Calculated properties

Formula & Space group & System & Method & Remark & Segregation energy (on the site nearest the fault plane, negative if bound, from the bulk's hexagonal site, from the side of the polar fault on which the guest's energy is lower) [eV] & Segregation energy (on the lowest site near the fault, negative if bound, from the bulk's hexagonal site, from the side of the polar fault on which the guest's energy is lower) [eV] \\
\hline
SiC & #186 & substitutional Bi on the Si site at the (4,1) stacking fault on the (0001) plane, 4H stacking, Zhdanov indices ordered towards the Si face, total charge +1 e & HSE06 on r²SCAN geometries (VASP) & not checked against measurements; uncertain by about 0.005 eV from the potential step across the fault & 0.141 & 0.064 \\